Computed values

| formula | symmetry | case | theory | remark | result |
|---|---|---|---|---|---|
| Ti2FePtSb2 | Fdd2 | As substituting for Sb, 1 in 8 | MACE-MPA-0+D3(BJ) (machine-learned potential) | - | substitution energy 0.0 eV |
| monoclinic ZrPt6Zn5 | C2/m, No. 12 | neutral zinc vacancy (site 1 of 3), 36-atom cell, from the pure elements | r2SCAN+SOC | doubtful: it includes the strain energy of another functional's geometry | formation energy 1.3 eV |
| Cr4Al | - | slab cut parallel to the (110) plane, about 9 Å thick ({310} on the underlying cubic axes), with Mn for the outermost Cr | r2SCAN | doubtful | calculated band gap 0.0 eV |
| Sr3Al2SnO9 | P-3m1 | - | MACE-MPA-0 (machine-learned potential) | - | volume 12 Å³ per atom |
| orthorhombic Cu2CdSiS4 | Pmn2_1, No. 31 | rhodium at the copper position, 1 in 8 | r2SCAN+rVV10 | doubtful: it includes the strain energy of another functional's geometry | substitution energy 1.6 eV |
| tetragonal YRu2Zn2C | P4/mmm, No. 123 | - | r2SCAN | - | lattice constant a 4.067 Å; lattice constant c 5.427 Å |
| ThPb3 | - | slab cut parallel to the (111) plane, about 11 Å thick | PBEsol | - | lattice constant a 6.839 Å; mean distance to the nearest neighbour 3.277 Å; height between the outermost atoms 8.638 Å |
| (110) tetragonal SrSc4Ni5 surface | P4/mmm, No. 123 | 6.8 Å film | MACE-MPA-0 (machine-learned potential) | - | surface energy 0.9 J/m² |